Q: What does LDA give for tetragonal CuAg2SnTe4 (I-42m)?
A: The density of states within about 0.2 eV of the Fermi energy is 0.490 states/eV per atom.

Task: estimate the r²SCAN+D3(BJ)-ATM result for VRuPtAu (Pmmm) (-3% biaxial strain in the (100) plane) (remark: doubtful).
Answer: density of states within about 0.2 eV of the Fermi energy 0.761 states/eV per atom, average Fermi velocity 3.331 10⁵ m/s, near-EF spin polarization 74.94 %, highest spin moment of any atom 1.693 μB, energy difference ΔE with respect to the unstrained lattice 28.37 meV per atom and average of the two in-plane principal stresses (tension taken as positive) -11.06 GPa